DFT results

crystal & space group & case & method & result \\
\hline
tetragonal Cu$_{2}$InGaTe$_{4}$ & I$\bar{4}$ & - & phonons at Γ and the response to a field (r2SCAN) & static dielectric constant ε$_{s}$ (AMSET input) 13.9; effective polar phonon energy 21 meV \\
Cu3TaTe4 & P-43m & temperature: 300 & r2SCAN & κ$_{L}$,c(300 K) from DFT (r2SCAN) + phonon BTE 4.43 W/m-K \\
trigonal MgZr$_{5}$Ru$_{6}$ & P$\bar{3}$m1 & (01$\bar{1}$2) face & r2SCAN & surface energy σ 2.50 J/m² \\
tetragonal Sr$_{12}$Al$_{14}$O$_{33}$ & I$\bar{4}$ & - & PBE0 & theoretical band gap 3.65 eV \\